DFT results

Sc2Si4O11 in P-1, under an applied pressure of 6 GPa by MGGAC -> orientationally averaged effective hole mass (harmonic average) 2.540 m_0
C16H4F6P2Se2 in P-1, under an applied pressure of 3 GPa by r2SCAN+D3(BJ) (remark: doubtful: the cell isn't fully relaxed) -> orientationally averaged effective hole mass (harmonic average) 1.659 m_0
4H-GeC, uniaxial strain ∥ [0001]: -4.5%, transverse dimensions constant by GGA-PBEsol -> orientationally averaged effective hole mass (harmonic average) 0.402 m_0, strain energy 37.39 meV atom⁻¹, axial stress under uniaxial loading (tensile positive) -22.80 GPa
Sr3Al3Ge2TaO14 in P321 by GGA-PBEsol (remark: doubtful) -> orientationally averaged effective hole mass (harmonic average) 2.942 m_0
LaTaO4 in P-4m2 by GGA-PBEsol -> orientationally averaged effective hole mass (harmonic average) 6.293 m_0
BeAg2SiTe3S in P1 by PBEsol+D3 -> orientationally averaged effective hole mass (harmonic average) 0.231 m_0
CaGeTe2 in P4/mmm by r²SCAN -> orientationally averaged effective hole mass (harmonic average) 0.085 m_0
barium zirconium oxide (Ba4Zr3O10) in I4/mmm, under an applied pressure of 8 GPa by GGA-PBEsol (remark: doubtful) -> orientationally averaged effective hole mass (harmonic average) 1.861 m_0
Ba2NCl in R-3m by vdW-DF2 -> orientationally averaged effective hole mass (harmonic average) 2.430 m_0
ferroelectric LiTaO3 in R3c, [0001], [11-20] shear strain component = +3.38% by HSE06 (remark: doubtful) -> orientationally averaged effective hole mass (harmonic average) 1.934 m_0
C7H5NO5 in P-1, -1.6% isotropic strain within the (100) plane by rVV10 (remark: doubtful) -> orientationally averaged effective hole mass (harmonic average) 3.389 m_0
wurtzite AlN in P63mc, +1.5% shear strain between [1-100] and [11-20] by PBEsol+D3(BJ) -> orientationally averaged effective hole mass (harmonic average) 0.684 m_0, strain energy 0.864 meV atom⁻¹, shear stress component 1.790 GPa
scandium bismuth sulfide (ScBiS3) in R3c, +2% isotropic strain within the (0001) plane by r2SCAN+rVV10 -> orientationally averaged effective hole mass (harmonic average) 1.021 m_0
Lu2CCl2 in R-3m, +2% uniaxial strain along [1-100], other dimensions held by TASK (remark: doubtful) -> orientationally averaged effective hole mass (harmonic average) 1.106 m_0
rubidium sodium vanadium oxide (RbNa2VO4) in I-42m, keeping the KNa2VO4 lattice by GGA-PBEsol (remark: doubtful) -> orientationally averaged effective hole mass (harmonic average) 3.248 m_0
lithium silver carbide (LiAgC2) in P-6m2, +3% isotropic strain within the (0001) plane by r²SCAN -> orientationally averaged effective hole mass (harmonic average) 1.376 m_0, strain energy 4.494 meV atom⁻¹, average in-plane stress (tensile positive) 1.514 GPa
C4H6Cl10Sn4 in P-1 by r2SCAN+D3(BJ) (remark: doubtful) -> orientationally averaged effective hole mass (harmonic average) 4.205 m_0
CaMg2BN3 in I4/mmm by vdW-DF2 -> orientationally averaged effective hole mass (harmonic average) 1.009 m_0
NaSrHgBi in F-43m, -4.5% biaxial strain in the (001) plane by r²SCAN (remark: doubtful) -> orientationally averaged effective hole mass (harmonic average) 0.157 m_0
BiSbTe3, 2D form by r2SCAN+rVV10 -> orientationally averaged effective hole mass (harmonic average) 0.462 m_0
tetragonal CaTiO3 in I4/mcm by r²SCAN (remark: doubtful) -> orientationally averaged effective hole mass (harmonic average) 1.899 m_0
HfTi3O8 in Immm by r²SCAN -> orientationally averaged effective hole mass (harmonic average) 2.293 m_0
Na2Nb2Se3O in P3m1 by WC (remark: doubtful) -> orientationally averaged effective hole mass (harmonic average) 0.944 m_0
Cu2ZnBr2I2 in P1 by GGA-PBEsol -> orientationally averaged effective hole mass (harmonic average) 0.623 m_0, polycrystalline shear modulus in the Voigt-Reuss-Hill approximation 12.20 GPa, Young's modulus (Voigt–Reuss–Hill average) 31.49 GPa, VRH Poisson's ratio 0.291, polycrystalline P-wave velocity 2.794 km/s
lanthanum yttrium scandium oxide (La3YSc2O9) in P3m1 by HSE06 (remark: doubtful) -> orientationally averaged effective hole mass (harmonic average) 6.146 m_0
strontium tin oxide (Sr2SnO4) in P42/ncm, under biaxial strain of +3.6% in the (001) plane, other dimensions fixed by GGA-PBEsol -> orientationally averaged effective hole mass (harmonic average) 6.504 m_0, strain energy 25.92 meV atom⁻¹, average in-plane stress (tensile positive) 7.403 GPa
Y2CdS4 thiospinel by GGA-PBEsol -> orientationally averaged effective hole mass (harmonic average) 0.485 m_0
ordered Mg0.5Zn0.5MoO4 in P2, [010], [001] shear strain component = +1.5% by AM05 (remark: doubtful: the differences between the cells may be largely numerical noise or rounding) -> orientationally averaged effective hole mass (harmonic average) 2.233 m_0
CH6BF4N3 in R3m, at 1 GPa by rVV10 -> orientationally averaged effective hole mass (harmonic average) 3.253 m_0
C20H8S2 in P21/c, under an applied pressure of 2 GPa by SCC-DFTB+LJ (tight binding) (remark: doubtful) -> orientationally averaged effective hole mass (harmonic average) 6.051 m_0
BeZnSiGeAs4 in P1 by r²SCAN -> orientationally averaged effective hole mass (harmonic average) 0.198 m_0, energy relative to the ordered I-4 structure -2.541 meV atom⁻¹
AlZn2SbO6 in R3, on the lattice of ScZn2SbO6 by GGA-PBEsol -> orientationally averaged effective hole mass (harmonic average) 2.571 m_0, polycrystalline shear modulus in the Voigt-Reuss-Hill approximation 69.16 GPa, Young's modulus (Voigt–Reuss–Hill average) 176.2 GPa, elastic stiffness coefficient c11 261.8 GPa, elastic stiffness coefficient c12 98.57 GPa